Calculated properties

LaNi5P3 [Cmcm]; r²SCAN; mass per unit volume 7.25 g/cm^3; energy relative to competing phases -66 meV/atom; cohesive energy (E_coh) 5.00 eV atom⁻¹; DOS(EF) 0.64 per eV per atom